[SG4] InGeTe₃ [P-31m, #162], two-dimensional structure, 4-layer stack: VBM depth below vacuum = 5.07 eV
[LDA] CdZn4S2Se3 [R3m], (11-20) surface, 6.0 Å film: VBM depth below vacuum = 5.89 eV
[HISS] InTe, sheet: VBM depth below vacuum = 5.99 eV
[r²SCAN] KAuCl₄ [P2₁/c, #14], (001)-oriented surface, 12.0 Å thick film: VBM depth below vacuum = 6.82 eV
[r2SCAN+rVV10] ordered W₀.₅Mo₀.₅STe [Pm, #6], two-dimensional structure, 2-layer stack (remark: doubtful): VBM depth below vacuum = 6.01 eV
[N12-SX] CaO₂ [Pna2₁, #33], (010)-oriented surface, 5.4 Å thick film: VBM depth below vacuum = 3.97 eV
[PBEsol] Fr2TeS2 [Cmc21], (110) surface, 12.8 Å film: VBM depth below vacuum = 3.63 eV
[r²SCAN] KNa₂CrO₄ [I-42m, #121], (100)-oriented surface, 8.6 Å thick film: VBM depth below vacuum = 3.89 eV
[r²SCAN] TiS₃, neutral titanium on the sulfur site (TiS) (3-fold site) in a sheet, 32-site supercell (remark: doubtful): VBM depth below vacuum = 5.04 eV
[LDA] SiP [R-3m, #166], two-dimensional structure, 2-layer stack: VBM depth below vacuum = 5.41 eV
[r²SCAN] Zn₂AlNO₂ [Cmc2₁, #36], (100)-oriented surface, 14.2 Å thick film: VBM depth below vacuum = 5.79 eV
[HSE06] HgSe, two-dimensional structure: VBM depth below vacuum = 5.54 eV
[GAM] KZnP [P6₃/mmc, #194], (11-20)-oriented surface, 4.0 Å thick film: VBM depth below vacuum = 2.74 eV
[r²SCAN] CsBC2F8 [P21/m], (010) surface, 3.8 Å film: VBM depth below vacuum = 7.51 eV
[PBEsol] Pb₃Sn₂SeTe₄ [Imm2, #44], (100)-oriented surface, 4.5 Å thick film: VBM depth below vacuum = 4.40 eV
[vdW-DF] Li₂RuSnO₆ [Pnn2, #34], (100)-oriented surface, 9.8 Å thick film: VBM depth below vacuum = 6.17 eV